Simulation summary

We ran PET-MAD-S 1.6 (machine-learned potential) on NbTaAsP (space group Imm2, No. 44) (under uniaxial strain of -3% in the [100] direction) and found that its E(ε) − E(0) is 11.03 meV/atom and its uniaxial stress σ (positive in tension) is -7.127 GPa.
We ran PET-OMAD-S (machine-learned potential) on Hf2N2O (space group Cm, No. 8) (shear strain of +4.5% between the [010] and [100] directions) and found that its E(ε) − E(0) is 10.25 meV/atom and its shear stress σs is 6.344 GPa.
When B20 CoSi (space group P2_13, No. 198) (-4.5% [110] uniaxial strain, lateral dimensions fixed) is calculated with DFT-PBEsol, the E(ε) − E(0) is 31.20 meV/atom.
When ordered Al0.5Ga0.5P (space group P3m1, No. 156) (ε_biax = +1% in the (0001) plane) is calculated with PET-MAD-S 1.6 (machine-learned potential), the E(ε) − E(0) is 2.372 meV/atom and the avg. in-plane stress (+ = tension) is 1.835 GPa.